DFT results

| Crystal | System | Functional | Remark | Result |
|---|---|---|---|---|
| B3-type Al0.75Sc0.25N with Lu at 2.08% cation-site occupancy | fully relaxed Al35Sc12LuN48 supercell, one special quasi-random structure | LDA | not checked against measurements | a-axis length 4.472 Å |
| alpha-Mg | - | HSE06 | not checked against measurements | ballistic-limit conductance per cross-sectional area, current crossing the (0001) plane 0.738 ×10¹⁵ S/m²; ballistic-limit conductance per cross-sectional area, current crossing the (10-10) plane 0.698 ×10¹⁵ S/m²; ballistic-limit conductance per cross-sectional area, current crossing the (11-20) plane 0.708 ×10¹⁵ S/m²; ballistic-limit conductance per cross-sectional area, current crossing the (10-11) plane 0.724 ×10¹⁵ S/m²; direction-averaged specific Sharvin conductance 0.733 ×10¹⁵ S/m² |
| am-InGaZnO4 | In atom (bonded to 6 O; 2.70 Å from the defect) at interstitial H (charge +1; as a hydroxyl; nearest metals Zn at 2.2 Å, Ga at 2.4 Å, In at 2.7 Å, Ga at 2.8 Å and In at 2.9 Å) | LAK on r2SCAN geometries | such values missed their lab check, which had only other elements; a learned potential made the glass | ¹¹⁵In quadrupolar coupling constant C_Q 180 MHz |
| near-interface V_O, monoclinic HfO2(001) on amorphous SiO2 | 1.5 Å into the monoclinic HfO2 from interface 1, total charge +2, reaction: H in the O vacancy + H on a nearby anion → the vacancy + H2 | HSE06 + transition-state theory with a kT/h prefactor | one path at one site in one model; not checked against measurements | log10 of the forward rate constant (s⁻¹) from the ZPE-corrected barrier at 125 °C -7.2; log10 of the forward rate constant (s⁻¹) from the ZPE-corrected barrier at 400 °C 1.3; log10(k_rev/s⁻¹) with zero-point energy correction at 125 °C 10.2; log10(k_rev/s⁻¹) with zero-point energy correction at 400 °C 11.6 |
| a-InGaZnO (In:Ga:Zn = 2:1:1) | O atom (bonded to 2 In and 1 Ga; 3.91 Å from the defect) at interstitial H (charge -1; as H on metal; nearest metals Zn at 1.6 Å, Ga at 1.8 Å, In at 3.0 Å, In at 3.2 Å and Zn at 3.3 Å) | HSE06 on r2SCAN geometries | such values missed their lab check; a learned potential made the glass; usually not the lowest form at this charge | ¹⁷O QCC (C_Q) 5.60 MHz |
| ClF3 adsorbed at the bare (0001) face of α-Al2O3 | molecular adsorbate, areal density 0.73 nm⁻² | RPBE-D3//r2SCAN+rVV10 | not checked against measurements; at best metastable, as a reacted form is lower in r2SCAN+rVV10 | E_slab+ads − E_slab − E_ads,free -0.94 eV |
| the reaction CH3N(CH2)CHCN(CH2)CH3* → CH3N(CH2)CCHN(CH2)CH2* + H* on Ni-terminated δ-Ni2Si(100) (axes b < a < c) | - | RPBE//rev-vdW-DF2 | not checked against measurements | ΔE_rxn (species adsorbed separately) 0.44 eV |
| gaseous ethylmethylamine (HNEtMe) | C atom (bonded to 3 H and C), isolated molecule | r2SCAN+rVV10 | - | carbon–hydrogen bond length 1.09 Å; d(C–C) 1.52 Å |
| the reaction CH3C(O)CCCH2* → CH3CCCCH2* + O* on Ru/Si-terminated CsCl-type RuSi(110) | - | rev-vdW-DF2 | this method missed its lab check | E_TS − E_IS, with the adsorbed reactant as initial state 1.15 eV |
| pristine monoclinic ZrO2(-111) | Cl atom (bonded to Si, and to Zr of the surface) of intact adsorbed SiMe3Cl, surface coverage 0.75 nm⁻² | PBEsol ΔSCF on r2SCAN+rVV10 geometries | its lab check passed, but had no case like this; at best metastable, as a reacted form is lower | binding energy E_b of the chlorine 2p3/2 level with respect to the vacuum level of the surface without adsorbates (calibrated to one measured line) 205.24 eV |
| initially bare Si(100), with buckled dimers (p(2×2)), after adsorbing 6.8 Br per nm² | removal of one surface atom as SiBr(g), 1.18 nm² cell | r2SCAN+rVV10 | not checked against measurements; an upper bound | energy of removal at the most favourable site found, using surface ligands where any are needed 6.19 eV |
| hydroxylated monoclinic HfO2 (001) facet with 7.6 μ-OH groups per nm² | N atom (in C9H24HfN3; bonded to 2 C and Hf, and to Hf of the surface) of the adsorbed product of the step O-H* + Hf(NEtMe)4 → O-Hf(NEtMe)3* + HNEtMe, surface coverage 0.95 nm⁻² | HSE06 ΔSCF on r2SCAN+rVV10 geometries | not checked against measurements; the product may have lower forms | N 1s core-level shift relative to N bonded to 2 C and one Hf in gas-phase Hf(NEtMe)4 0.03 eV |